Calculations on a surface Cu atom (bonded to H and 9 Cu, and to Si of the adsorbate; 0.1 Å above the adsorbate-free surface's top heavy atom; one of 4 alike) beside intact adsorbed trisilylamine on pristine Cu(111) (adsorbate coverage of 1.14 per nm²) with r²SCAN ΔSCF on r²SCAN+rVV10 geometries (remark: its lab check passed, but had no case like this) yield a binding energy of the Cu 2p3/2 photoemission line (zero at the Fermi level, calibrated using one measured line) of 933.31 eV, a Cu 2p3/2 relative binding energy (substrate line set to zero) of 0.51 eV, an initial-state Cu 2p3/2 chemical shift referenced to the substrate signal of 0.68 eV and a final-state component of the Cu 2p3/2 CLS (referenced to the substrate line) of -0.17 eV.